bare NiAl(110) versus amorphous SiO2 with 4.1 OH per nm², initial uptake of tetrakis(ethylmethylamido)hafnium with no inhibitor, precursor at 10 Pa by transition-state theory on rev-vdW-DF2//r²SCAN+rVV10 (no better than guessing on published processes) (remark: this method missed its lab check on sticking probabilities; first steps on ideal surfaces, not a film's selectivity; one patch of a glass that a learned potential made; the slab has a lower form; this approach missed its lab check on selectivity; uptake on NiAl(110) may be too high; uptake on SiO2 may be too high) -> log₁₀ of the uptake selectivity ratio, NiAl(110) over SiO2, at 150 °C 0.0, log₁₀ of the uptake selectivity ratio, NiAl(110) over SiO2, at 250 °C 0.0, log₁₀ of the uptake selectivity ratio, NiAl(110) over SiO2, at 350 °C -0.7